AlOCl/MoSe2 van der Waals heterostructure by HSE06 with r2SCAN's spin-orbit shift -> calculated band gap of the bottom layer 1.79 eV, calculated band gap of the top layer 7.51 eV
arsenene/HgI2 van der Waals heterostructure by HSE06 with r2SCAN's spin-orbit shift -> calculated band gap of the bottom layer 2.56 eV, calculated band gap of the top layer 2.12 eV
SbI3/antimonene van der Waals heterostructure by HSE06 with r2SCAN's spin-orbit shift -> calculated band gap of the bottom layer 1.47 eV, calculated band gap of the top layer 2.42 eV
PtSeTe/ZrNCl van der Waals heterostructure by HSE06 with r2SCAN's spin-orbit shift -> calculated band gap of the bottom layer 2.88 eV, calculated band gap of the top layer 1.13 eV
WSTe/MoTe2 van der Waals heterostructure by HSE06 with r2SCAN's spin-orbit shift -> calculated band gap of the bottom layer 1.37 eV, calculated band gap of the top layer 1.65 eV
MoSi2N4/MoSe2 van der Waals heterostructure by HSE06 with r2SCAN's spin-orbit shift -> calculated band gap of the bottom layer 1.79 eV, calculated band gap of the top layer 2.40 eV
PtS2/MoS2 van der Waals heterostructure by HSE06 with r2SCAN's spin-orbit shift -> calculated band gap of the bottom layer 2.07 eV, calculated band gap of the top layer 2.62 eV
InOCl/InSe van der Waals heterostructure by HSE06 with r2SCAN's spin-orbit shift -> calculated band gap of the bottom layer 2.39 eV, calculated band gap of the top layer 4.25 eV
BN/ZrSeS van der Waals heterostructure by HSE06 with r2SCAN's spin-orbit shift -> calculated band gap of the bottom layer 1.38 eV, calculated band gap of the top layer 5.65 eV
Mg(OH)2/In2Se3-oct van der Waals heterostructure by HSE06 with r2SCAN's spin-orbit shift (remark: unreliable, as it has next to no gap) -> calculated band gap of the bottom layer 1.50 eV, calculated band gap of the top layer 4.69 eV
BN/PdS2 van der Waals heterostructure by HSE06 with r2SCAN's spin-orbit shift -> calculated band gap of the bottom layer 2.21 eV, calculated band gap of the top layer 5.65 eV
WSi2N4/MoTeS van der Waals heterostructure by HSE06 with r2SCAN's spin-orbit shift -> calculated band gap of the bottom layer 1.49 eV, calculated band gap of the top layer 2.73 eV
GeS/MoTeS van der Waals heterostructure by HSE06 with r2SCAN's spin-orbit shift -> calculated band gap of the bottom layer 1.49 eV, calculated band gap of the top layer 2.38 eV
WSTe/GeSe van der Waals heterostructure by HSE06 with r2SCAN's spin-orbit shift -> calculated band gap of the bottom layer 1.82 eV, calculated band gap of the top layer 1.65 eV
WS2 on Bi2Se3 by HSE06 with r2SCAN's spin-orbit shift -> calculated band gap of the bottom layer 0.915 eV, calculated band gap of the top layer 2.04 eV
InSe/HfS2 van der Waals heterostructure by HSE06 with r2SCAN's spin-orbit shift -> calculated band gap of the bottom layer 2.01 eV, calculated band gap of the top layer 2.39 eV
PbI2/PtSeTe van der Waals heterostructure by HSE06 with r2SCAN's spin-orbit shift -> calculated band gap of the bottom layer 1.13 eV, calculated band gap of the top layer 2.54 eV
GaS/MoS2 van der Waals heterostructure by HSE06 with r2SCAN's spin-orbit shift -> calculated band gap of the bottom layer 2.07 eV, calculated band gap of the top layer 3.30 eV
Mg(OH)2/SiH van der Waals heterostructure by HSE06 with r2SCAN's spin-orbit shift -> calculated band gap of the bottom layer 2.91 eV, calculated band gap of the top layer 4.69 eV
PtSeS on HfSeS by HSE06 with r2SCAN's spin-orbit shift -> calculated band gap of the bottom layer 1.41 eV, calculated band gap of the top layer 2.11 eV
BiITe on BiTeI by HSE06 with r2SCAN's spin-orbit shift -> calculated band gap of the bottom layer 1.17 eV, calculated band gap of the top layer 1.17 eV
GeSe/HfNBr van der Waals heterostructure by HSE06 with r2SCAN's spin-orbit shift -> calculated band gap of the bottom layer 2.97 eV, calculated band gap of the top layer 1.82 eV
WTeS/PtTeSe van der Waals heterostructure by HSE06 with r2SCAN's spin-orbit shift -> calculated band gap of the bottom layer 1.13 eV, calculated band gap of the top layer 1.65 eV
ZrSe2 on ZrSeS by HSE06 with r2SCAN's spin-orbit shift -> calculated band gap of the bottom layer 1.38 eV, calculated band gap of the top layer 1.08 eV
YOI on MoSeTe by HSE06 with r2SCAN's spin-orbit shift -> calculated band gap of the bottom layer 1.59 eV, calculated band gap of the top layer 4.44 eV
SrFI/PtSTe van der Waals heterostructure by HSE06 with r2SCAN's spin-orbit shift -> calculated band gap of the bottom layer 1.23 eV, calculated band gap of the top layer 5.42 eV
HfS2/Mo0.75W0.25S2 van der Waals heterostructure by HSE06 with r2SCAN's spin-orbit shift -> calculated band gap of the bottom layer 2.06 eV, calculated band gap of the top layer 2.01 eV
GeI2/PtO2 van der Waals heterostructure by HSE06 with r2SCAN's spin-orbit shift -> calculated band gap of the bottom layer 3.43 eV, calculated band gap of the top layer 2.66 eV
BiOCl on GeS by HSE06 with r2SCAN's spin-orbit shift -> calculated band gap of the bottom layer 2.38 eV, calculated band gap of the top layer 3.51 eV
LaOCl/MoTeSe van der Waals heterostructure by HSE06 with r2SCAN's spin-orbit shift -> calculated band gap of the bottom layer 1.59 eV, calculated band gap of the top layer 5.90 eV
LaOBr/HfS3 van der Waals heterostructure by HSE06 with r2SCAN's spin-orbit shift -> calculated band gap of the bottom layer 1.94 eV, calculated band gap of the top layer 5.54 eV
MoSe2 on HfS2 by HSE06 with r2SCAN's spin-orbit shift -> calculated band gap of the bottom layer 2.01 eV, calculated band gap of the top layer 1.79 eV